Calculated properties

1. NbIr in Pmma: RPBE (remark: not checked against measurements; the lattice has imaginary phonons at 295 K in one or more functionals) G/A (ballistic) across (001) 0.805 ×10¹⁵ S/m², G/A (ballistic) across (100) 0.688 ×10¹⁵ S/m², G/A (ballistic) across (010) 0.944 ×10¹⁵ S/m², G/A (ballistic) across (110) 0.952 ×10¹⁵ S/m², G/A (ballistic) across (101) 0.814 ×10¹⁵ S/m², G/A (ballistic) across (011) 0.983 ×10¹⁵ S/m²
2. CaAuSn in Imm2, relaxed using the r2SCAN functional, a the shortest axis and c the longest: r2SCAN with spin–orbit coupling G/A (ballistic) across (001) 0.206 ×10¹⁵ S/m², G/A (ballistic) across (100) 0.235 ×10¹⁵ S/m², G/A (ballistic) across (010) 0.335 ×10¹⁵ S/m², G/A (ballistic) across (110) 0.280 ×10¹⁵ S/m², G/A (ballistic) across (101) 0.225 ×10¹⁵ S/m², G/A (ballistic) across (011) 0.303 ×10¹⁵ S/m²
3. SrNi2As2 in I4/mmm, r2SCAN structure: r²SCAN G/A (ballistic) across (001) 0.415 ×10¹⁵ S/m², G/A (ballistic) across (100) 0.719 ×10¹⁵ S/m², G/A (ballistic) across (110) 0.706 ×10¹⁵ S/m², G/A (ballistic) across (101) 0.693 ×10¹⁵ S/m², G/A (ballistic) across (111) 0.694 ×10¹⁵ S/m²
4. SrPt3Al2 in P6/mmm, cell and coordinates from the r²SCAN meta-GGA: r2SCAN with spin–orbit coupling G/A (ballistic) across (0001) 0.676 ×10¹⁵ S/m², G/A (ballistic) across (10-10) 0.217 ×10¹⁵ S/m², G/A (ballistic) across (11-20) 0.229 ×10¹⁵ S/m², G/A (ballistic) across (10-11) 0.566 ×10¹⁵ S/m²